First-principles data

yttrium platinum silicide (YPt5Si3) (Cmcm); r2SCAN meta-GGA; ρ: 12.49 g/cm3; formation energy with respect to competing phases: 114 meV atom⁻¹; cohesive energy: 6.05 eV per atom; Fermi-level density of states: 0.32 per eV per atom
kyawthuite (BiSbO4), nonmagnetic calculation; r2SCAN meta-GGA; ρ: 7.69 g/cm3; cohesive energy: 3.78 eV per atom
FeCuAl intermetallic (P4/nmm); r2SCAN meta-GGA; ρ: 6.57 g/cm3; formation energy with respect to competing phases: 26 meV atom⁻¹; cohesive energy: 4.25 eV per atom; Fermi-level density of states: 0.45 per eV per atom
Cu2Hg3S4 (C2/c); r2SCAN meta-GGA; ρ: 7.34 g/cm3; formation energy with respect to competing phases: 47 meV atom⁻¹; cohesive energy: 2.52 eV per atom
VCrGeC (P-3m1), no spin; r2SCAN meta-GGA; ρ: 6.85 g/cm3; cohesive energy: 5.14 eV per atom; Fermi-level density of states: 0.812 per eV per atom
thorium carbide (ThC2) (I4/mmm); r2SCAN+rVV10; ρ: 9.27 g/cm3; formation energy with respect to competing phases: 33 meV atom⁻¹; cohesive energy: 7.63 eV per atom; Fermi-level density of states: 0.43 per eV per atom [experimental value: ThC2 (monoclinic, C2/c): density = 8.96 g/cm³, cohesive energy = 7.35 eV per atom (atomization energy from thermochemical data at 298 K)]
AgCuZnSnTe4 (I-4); r2SCAN+rVV10; ρ: 6.03 g/cm3; formation energy with respect to competing phases: 22 meV atom⁻¹; cohesive energy: 3.04 eV per atom
Ni2Pt3 (P-1), no spin; r2SCAN meta-GGA; ρ: 17.30 g/cm3; cohesive energy: 5.29 eV per atom; Fermi-level density of states: 2.122 per eV per atom